Computed values

- Hg2Zn3S4Se (I-4m2), neutral zinc-on-mercury antisite defect (ZnHg), 30-atom cell, from the pure elements: r2SCAN meta-GGA ΔEf -1.49 eV